Q: What does r2SCAN+rVV10 give for Si(111), with one H on each top Si atom, after replacing 7.8 H per nm² by I (1.15 nm² cell) (remark: this method missed its lab check on level shifts)?
A: The change in the vacuum level from the unmodified surface, with potentials aligned deep in the slab is 0.34 eV.

Q: What does r2SCAN+rVV10 give for the band of the bend of OH bonded to Si (3 modes per cell) at the reacting site before the step O-HfCl3* + N2H4 → O-HfCl2(NHNH2)* + HCl (earlier: HfCl4 binds at O-H and loses Cl as HCl) on α-cristobalite SiO2(101) with 4.9 single silanols per nm² (1.6 nm² cell) (remark: not checked against measurements)?
A: The integrated IR absorption intensity per cell, polarised along the surface normal is 120 km/mol.